Simulation summary

| Formula | Case | Theory | Remark | Binding energy E_b of the hafnium 4f7/2 level with respect to the vacuum level of the surface without adsorbates (calibrated to one measured line) [eV] |
|---|---|---|---|---|
| monoclinic HfO₂(-111) hydroxylated to 2.3 bridged and 2.3 terminal OH groups/nm² | surface Hf atom (bonded to 6 O, and to F of the adsorbate; 1.6 Å below the adsorbate-free surface's top heavy atom) beside intact adsorbed SiF2, adsorption density 0.76 nm⁻² | HSE06 ΔSCF on r2SCAN+rVV10 geometries | its lab check passed, but had no case like this; its calibration, in a metal, may not carry over; less sure for a transition metal in a compound | 21.76 |